DFT results

Compound  Symmetry  Case  Theory  Remark  Result
GeHf2  I4/mcm  In incorporated on the Ge sublattice, 1 out of 8  HISS  -  D(E) averaged from about 0.4 eV below to about 0.4 eV above EF 0.312 states/eV per atom
MoCo3Al2  P4/mmm  -  DFT-r2SCAN  -  D(E) averaged from about 0.4 eV below to about 0.4 eV above EF 0.505 states/eV per atom
ScCu9In2  C2/m  neutral H interstitial, 36-atom cell  DFT-HSE06  -  D(E) averaged from about 0.4 eV below to about 0.4 eV above EF 0.359 states/eV per atom
La3Ru2Sn7  P2/m  Al substituting for Sn (site 2 of 4), 1 in 14  DFT-r2SCAN  -  D(E) averaged from about 0.4 eV below to about 0.4 eV above EF 0.597 states/eV per atom
Al4PdPt3Sr2  P-4m2  -  vdW-DF2  -  D(E) averaged from about 0.4 eV below to about 0.4 eV above EF 0.497 states/eV per atom
Hf3ZrS7Te  Pm  neutral S interstitial, 24-atom cell  DFT-r2SCAN  doubtful: the average over energy may be far from the value at the Fermi level itself, and can even change the other way  D(E) averaged from about 0.4 eV below to about 0.4 eV above EF 0.114 states/eV per atom
Mo3Ni  Pm-3n  -  r2SCAN+rVV10  -  D(E) averaged from about 0.4 eV below to about 0.4 eV above EF 1.041 states/eV per atom
AlCu2Ni  P4/mmm  -  DFT-HSE06  -  D(E) averaged from about 0.4 eV below to about 0.4 eV above EF 0.315 states/eV per atom; polycrystalline shear modulus in the Voigt-Reuss-Hill approximation 56.89 GPa; Young's modulus E in the Hill approximation 151.5 GPa; elastic stiffness c11 188.5 GPa; elastic stiffness c12 152.4 GPa; elastic stiffness c13 116.5 GPa
Ag3LaPt2  P6/mmm  -  optB88-vdW  -  D(E) averaged from about 0.4 eV below to about 0.4 eV above EF 0.341 states/eV per atom
GeSiTe2Y4  P2/m  -  DFT-HSE06  -  D(E) averaged from about 0.4 eV below to about 0.4 eV above EF 0.110 states/eV per atom
HfSiW  Pnma  K incorporated on the Hf sublattice, 1 out of 8  DFT-PBEsol  -  D(E) averaged from about 0.4 eV below to about 0.4 eV above EF 0.328 states/eV per atom
HfZr5In6  Immm  Ta substituting for Zr (site 3 of 3), 1 in 15  GAM  -  D(E) averaged from about 0.4 eV below to about 0.4 eV above EF 0.725 states/eV per atom
Ga5RuSc  P4/mmm  neutral O interstitial, supercell of 28 atoms  vdW-DF-cx  -  D(E) averaged from about 0.4 eV below to about 0.4 eV above EF 0.360 states/eV per atom
S6Ti2W  P-31m  -  OFR2  -  D(E) averaged from about 0.4 eV below to about 0.4 eV above EF 0.457 states/eV per atom; spin polarization ratio near the Fermi energy 12.00 %; maximum site-projected spin moment 0.990 μ_B
uranium nitride chloride (UNCl)  P4/nmm  S incorporated on the N sublattice, 1 out of 8  DFT-PBEsol  doubtful  D(E) averaged from about 0.4 eV below to about 0.4 eV above EF 1.625 states/eV per atom; spin polarization ratio near the Fermi energy 94.54 %
Rh6ScZr  P4/mmm  -  N12  -  D(E) averaged from about 0.4 eV below to about 0.4 eV above EF 0.964 states/eV per atom